Within PET-OMat-S (machine-learned potential), Al2Cu2IrPt (space group Fmm2) is found to have a wavenumber of the lowest-lying optical phonon at the Brillouin zone centre (negative if imaginary) of -130.0 1/cm. Within r2SCAN, K4Na2PBi (space group P-6m2) is found to have a wavenumber of the lowest-lying optical phonon at the Brillouin zone centre (negative if imaginary) of 47.04 1/cm. Pd5Ni (space group C2/m) was studied in EAM (force field), where its wavenumber of the lowest-lying optical phonon at the Brillouin zone centre (negative if imaginary) equals 86.60 1/cm. Ni3CoFe (space group R3m) was studied in MEAM (force field), where its wavenumber of the lowest-lying optical phonon at the Brillouin zone centre (negative if imaginary) equals 84.14 1/cm. Within PBEsol, MoCoSi (space group F-43m) is found to have a wavenumber of the lowest-lying optical phonon at the Brillouin zone centre (negative if imaginary) of 275.8 1/cm. Within PET-MAD-S 1.6 (machine-learned potential), Zn2Pb2SrBaN4 (space group Amm2) is found to have a wavenumber of the lowest-lying optical phonon at the Brillouin zone centre (negative if imaginary) of -197.4 1/cm. Within optPBE-vdW, PbCsSb (space group P6_3mc) is found to have a wavenumber of the lowest-lying optical phonon at the Brillouin zone centre (negative if imaginary) of 24.05 1/cm. Within PET-OMAD-S (machine-learned potential), TaTl2SBr5 (space group I4mm) is found to have a wavenumber of the lowest-lying optical phonon at the Brillouin zone centre (negative if imaginary) of -36.33 1/cm. Co2Pt3Ni2 (space group I4mm) was studied in EAM (force field), where its wavenumber of the lowest-lying optical phonon at the Brillouin zone centre (negative if imaginary) equals 59.77 1/cm. SnZrBa2O6 (space group P4/mmm) was studied in PBEsol, where its wavenumber of the lowest-lying optical phonon at the Brillouin zone centre (negative if imaginary) equals 83.46 1/cm, its mean electronic dielectric constant ε∞ equals 4.768, its long-wavelength refractive index n∞ averaged over polarisation directions equals 2.184 and its birefringence n∥ − n⊥ relative to the optic axis equals 0.006. Within PBEsol, Pd4ZrHf2Ge2Si2 (space group Immm) is found to have a wavenumber of the lowest-lying optical phonon at the Brillouin zone centre (negative if imaginary) of 76.10 1/cm. Cd6STeSe4 (space group C2/m) was studied in PET-MAD-S 1.6 (machine-learned potential), where its wavenumber of the lowest-lying optical phonon at the Brillouin zone centre (negative if imaginary) equals 23.57 1/cm. Within r2SCAN, a sheet of Bi2O2ClBr (+1% biaxial strain in its plane) is found to have a wavenumber of the lowest-lying optical phonon at the Brillouin zone centre (negative if imaginary) of 48.59 1/cm. Within r²SCAN+D3(BJ), C2H8FN4O4P (space group Cc) (under 1.5 GPa) is found to have a wavenumber of the lowest-lying optical phonon at the Brillouin zone centre (negative if imaginary) of 33.49 1/cm. Hf3VNi4 (space group P4/mmm) was studied in MACE-MPA-0 (machine-learned potential), where its wavenumber of the lowest-lying optical phonon at the Brillouin zone centre (negative if imaginary) equals 46.92 1/cm. Dy3Li3Si2Ge (space group P-62m) was studied in MACE-MPA-0 (machine-learned potential), where its wavenumber of the lowest-lying optical phonon at the Brillouin zone centre (negative if imaginary) equals 70.24 1/cm.